Computed values

Mg2Pb3S4Se [R3m]; r2SCAN+SOC; CBM effective mass 0.89 m0
CuLu3Sb2Te2 [P-4m2]; DFT-PBEsol (remark: doubtful); CBM effective mass 1.08 m0
NaH3N3C3O3Cl [R3m]; DFT-r2SCAN (remark: doubtful); CBM effective mass 4.95 m0
Sc3InAl2N6 [P-3m1]; DFT-PBEsol; CBM effective mass 0.46 m0
Cd3BeSeTe3 [Pmm2]; mBJ; CBM effective mass 0.18 m0
SrCaHf3O8 [Cm]; vdW-DF-cx; CBM effective mass 1.10 m0
CsRbNa2BrCl3 [Cm]; DFT-PBEsol; CBM effective mass 0.40 m0
Ra3Sr2CaSe3Te3 [Cm]; N12 (remark: doubtful); CBM effective mass 0.41 m0
Al2S2Se [Immm]; rev-vdW-DF2; CBM effective mass 0.50 m0
K2InCl5 [C2]; DFT-PBEsol; CBM effective mass 0.67 m0
BaZn2O3 [Immm]; DFT-PBEsol; CBM effective mass 0.29 m0
CdTl2SiSe4 [I-42m]; GLLB-SC; CBM effective mass 0.44 m0
rock-salt caesium fluoride; DFT (LDA); CBM effective mass 0.40 m0
NaBa2AgBr6 [R3]; TASK; CBM effective mass 0.69 m0
Hg2Zn4S3Se3 [P3m1]; DFT-PBEsol; CBM effective mass 0.06 m0
CsInH4 [F-43m]; SCAN+rVV10; CBM effective mass 0.71 m0